Calculations on the indium aluminum nitride InAl2N3 in Cmc21 with r2SCAN yield a largest squared electromechanical coupling factor for thickness-shear vibration of 6.7 %, a thin-film piezo coefficient e31f (max.) of 1.09 C/m² and a highest piezoelectric harvester figure of merit of 11.5 GPa. With r2SCAN, we obtain for Pr3Si6N11 in P4bm a largest squared electromechanical coupling factor for thickness-shear vibration of 2.4 %, a thin-film piezo coefficient e31f (max.) of 0.02 C/m² and a highest piezoelectric harvester figure of merit of 0.01 GPa. With r²SCAN+rVV10 and r²SCAN, we obtain for the cadmium selenide CdSe in P63mc a largest squared electromechanical coupling factor for thickness-shear vibration of 2.4 %, a thin-film piezo coefficient e31f (max.) of 0.29 C/m² and a highest piezoelectric harvester figure of merit of 1.0 GPa. With r²SCAN+rVV10 and r²SCAN, we obtain for Cd2TeS in P-4m2 a largest squared electromechanical coupling factor for thickness-shear vibration of 1.7 %, a thin-film piezo coefficient e31f (max.) of 0.21 C/m² and a highest piezoelectric harvester figure of merit of 0.46 GPa. With r2SCAN, we obtain for Cu2InBSe4 in I-4 a largest squared electromechanical coupling factor for thickness-shear vibration of 0.6 %, a thin-film piezo coefficient e31f (max.) of 0.18 C/m² and a highest piezoelectric harvester figure of merit of 0.3 GPa. Calculations on C2H2O4Pb in P212121 with r²SCAN+rVV10 and r²SCAN yield a largest squared electromechanical coupling factor for thickness-shear vibration of 1.9 %, a thin-film piezo coefficient e31f (max.) of 0.33 C/m² and a highest piezoelectric harvester figure of merit of 0.88 GPa. Calculations on ZnIn3AsTe4 in P1 with r²SCAN+rVV10 and r²SCAN yield a largest squared electromechanical coupling factor for thickness-shear vibration of 0.5 %, a thin-film piezo coefficient e31f (max.) of 0.12 C/m² and a highest piezoelectric harvester figure of merit of 0.13 GPa. Calculations on C3H10Mn2N2Se2 in Cmc21 with r²SCAN+rVV10 and HSE06 yield a largest squared electromechanical coupling factor for thickness-shear vibration of 2.5 %, a thin-film piezo coefficient e31f (max.) of 0.14 C/m² and a highest piezoelectric harvester figure of merit of 0.4 GPa. With r2SCAN, we obtain for the zinc gallium aluminum sulfide ZnGaAlS4 in I-4 a largest squared electromechanical coupling factor for thickness-shear vibration of 0.7 %, a thin-film piezo coefficient e31f (max.) of 0.17 C/m² and a highest piezoelectric harvester figure of merit of 0.37 GPa. Calculations on the copper cobalt tin sulfide Cu2CoSnS4 in I-42m with r²SCAN and PBEsol+U yield a largest squared electromechanical coupling factor for thickness-shear vibration of 0.0 %, a thin-film piezo coefficient e31f (max.) of 0.05 C/m² and a highest piezoelectric harvester figure of merit of 0 GPa. Calculations on the gallium aluminum antimonide Ga2AlSb3 in I-4m2 with r²SCAN+rVV10 and r²SCAN yield a largest squared electromechanical coupling factor for thickness-shear vibration of 0.5 %, a thin-film piezo coefficient e31f (max.) of 0.17 C/m² and a highest piezoelectric harvester figure of merit of 0.2 GPa. Calculations on irarsite (IrAsS) in P213 with r2SCAN yield a largest squared electromechanical coupling factor for thickness-shear vibration of 0.0 %, a thin-film piezo coefficient e31f (max.) of 0.10 C/m² and a highest piezoelectric harvester figure of merit of 0.06 GPa.